First-principles data

Task: estimate the HSE06 on r2SCAN geometries (VASP) result for Mg substituting for Al at the I1 intrinsic stacking fault on (0001) in AlN (No. 186) (charge -1) (remark: not checked against measurements; uncertain by about 0.01 eV from the potential step across the fault).
Answer: dopant segregation energy at the site closest to the fault plane, taken from the side of the polar fault with the lower dopant energy, negative values meaning segregation is favored 0.197 eV and dopant segregation energy at the most favorable site near the fault, taken from the side of the polar fault with the lower dopant energy, negative values meaning segregation is favored -0.004 eV

Q: What does CCSD(T)//ωB97X-D3(BJ) give for the gas-phase dissociative electron attachment e⁻ + SiH2FCl → SiH2Cl⁻ + F (remark: not checked against measurements)?
A: The thermochemical reaction threshold ΔE(0 K) is 4.78 eV.

Q: What does ωB97M-V/SMD//B3LYP-D4 with 12 explicit outer waters give for the aqueous equilibrium [AuI(H2O)] + I⁻ ⇌ [AuI2]⁻ + H2O (remark: this method missed its lab check; the method's mean absolute error on like measurements is 1.8 log units)?
A: The log stability constant (log₁₀ K) at 25 °C is 10.4 and the standard reaction free energy ΔG° at 25 °C is -59.2 kJ/mol.

Task: estimate the ωB97M-V//ωB97X-D3(BJ) result for the gas-phase ion-pair formation e⁻ + BH2(vinyl) → BH(vinyl)⁺ + H⁻ + e⁻ (remark: not checked against measurements).
Answer: thermochemical reaction threshold ΔE(0 K) 10.50 eV

Task: estimate the HSE06 on r2SCAN geometries result for an O atom (bonded to 3 In and 1 Zn; 3.60 Å from the defect) at an O vacancy holding one H (charge -1; as H on metal; the missing O was bonded to 4 In; nearest metals In at 1.9 Å, In at 2.1 Å, In at 2.3 Å, In at 2.6 Å and Zn at 3.1 Å) in amorphous InZnO_x (In/Zn = 1/1) (remark: such values missed their lab check; a learned potential made the glass; it may ionize in a larger cell; metals trap two of the electrons, and in HSE06 such forms are almost never as stable as charge +1).
Answer: C_Q (e²qQ/h) of ¹⁷O 2.59 MHz

Q: What does LC-ωPBE-D3(BJ)/SMD//B3LYP-D4 give for Ta–O bond scission in TaO(OH)₂-OTaO(OH)₂, a molecular model of Ta₂O₅, via acidic hydrolysis with H₃O⁺ in water (1 further explicit water, etchant at 1 mol/L, hydrolysis) (remark: this method missed its lab check; includes the metal's uptake of water; the metal may hold too few waters; with so few waters the separated reactants lie too high, so the etchant seems too reactive; forms with a further bridge, which can be much lower, were left out)?
A: The ΔG(separated reactants → reactant complex) at 25 °C is -59.3 kJ/mol and the product-complex free energy at 25 °C, referenced to the free reactants is 0.6 kJ/mol.

Task: estimate the RPBE//rev-vdW-DF2 result for CH₃Br(ads) on TiSi(210) (Si-term., b < c < a) (remark: the same calculation in rev-vdW-DF2 missed its lab check).
Answer: chemisorption or physisorption energy (negative if bound) -0.22 eV and formation energy relative to CH₄(g), HBr(g) and H₂(g) 0.62 eV

Task: estimate the DFT-HSE06 result for a Sb-for-Al substitution in α-Al₂O₃ (charge +1, spin 1/2, about C3 symmetry, nucleus: Al with 6 O at 1.83 to 2.03 Å, 2.86 Å from the atom with the most spin) (remark: this charge is never the stable one).
Answer: ²⁷Al quadrupolar coupling constant 4.79 MHz, η 0.00 and N↑ − N↓ in the atom's Voronoi cell -0.001 electrons

Task: estimate the optB88-vdW//rev-vdW-DF2 result for *CH₃NCH → *CH₃NC + *H over Cu(111) (remark: the same calculation in rev-vdW-DF2 missed its lab check).
Answer: transition-state energy relative to the adsorbed reactant 0.99 eV

Q: What does r2SCAN-D4//PBE0-D3(BJ) give for the gas-phase reaction WF2 → WF + F (remark: spin-orbit coupling is treated only roughly; a ground state's spin is unsure)?
A: The ΔH_diss(298 K) of the bond is 556.4 kJ/mol.

Task: estimate the RPBE at r2SCAN's lattice result for a Si-for-Hf substitution in monoclinic HfO₂ (No. 14) (charge -1, C1 symmetry).
Answer: average distance between the defect Si atom and 3 neighboring O atoms 1.705 angstrom

Q: What does DFT-r2SCAN give for a vacancy of O next to interstitial H in bixbyite In2O3 (Ia-3) (net spin 1 μB at charge +2 and 0 μB at charge +1, in a metastable form at charge +1) (remark: one charge is never the lowest (negative U); the pair isn't bound at some charges; the host also self-traps holes; such barriers missed their lab check, and real ones can be far lower)?
A: The classical hole-capture energy barrier from the crossing of the configuration-coordinate curves, initial charge +1 is 0.45 eV.